| Compound | Space group | Case | Theory | Remark | Result |
|---|---|---|---|---|---|
| Ti3HfCN3 | P4/mmm | - | DFT (PBEsol) | - | density of states within about 0.2 eV of the Fermi energy 0.372 states/eV per atom; isotropic shear modulus μ (Hill approximation) 195.8 GPa; Hill-averaged Young's modulus 476.9 GPa; C11 617.5 GPa; C12 123.1 GPa; C13 127.0 GPa |
| RuFeP2 | P21/m | - | DFT (r2SCAN) | - | density of states within about 0.2 eV of the Fermi energy 0.310 states/eV per atom; spin polarization P close to the Fermi level -17.67 %; largest local spin magnetic moment μ_spin 0.590 μB |
| CeGa | R-3m | - | DFT-LDA | - | density of states within about 0.2 eV of the Fermi energy 1.372 states/eV per atom; mean Fermi speed 3.381 10⁵ m/s |
| Pd5Cu | P4/mmm | - | EV93 | - | density of states within about 0.2 eV of the Fermi energy 1.725 states/eV per atom |
| Ru4Ga | I4/m | - | optB88-vdW | - | density of states within about 0.2 eV of the Fermi energy 1.218 states/eV per atom |
| ordered LaAu2ZnAl0.5Ga0.5 | C222 | +3.6% [100]/[010] shear strain | optB88-vdW | doubtful: the k-mesh, or the interpolation on it, may be too coarse | density of states within about 0.2 eV of the Fermi energy 0.662 states/eV per atom |
| CrCu3 | I4/mmm | - | mBEEF | not the ground state | density of states within about 0.2 eV of the Fermi energy 0.315 states/eV per atom; spin polarization P close to the Fermi level 3.36 %; largest local spin magnetic moment μ_spin 3.665 μB |
| Pb2CrWO6 | Fm-3m | - | r²SCAN+rVV10 | - | density of states within about 0.2 eV of the Fermi energy 0.226 states/eV per atom; spin polarization P close to the Fermi level -99.93 %; largest local spin magnetic moment μ_spin 2.582 μB |